Calculated properties

Compound & Symmetry & Method & Result \\
\hline
MnU2N3 & Immm & DFT-r2SCAN & ⟨ε$_{2}$^inter⟩ (800–2500 nm) 21 \\
GaTaCl6 & R-3 & r2SCAN+rVV10 & convex hull distance ΔE$_{hull}$ 66 meV/atom; cohesive energy (E$_{coh}$) 3.83 eV atom⁻¹; theoretical density 3.64 g cm⁻³; formation enthalpy with spin-orbit coupling -1.427 eV atom⁻¹ \\